radium silver sulfide (Ra₆AgS₅) [P2₁/m, no. 11], (102̄) surface plane by r²SCAN+rVV10 => E_surf 0.39 J/m^2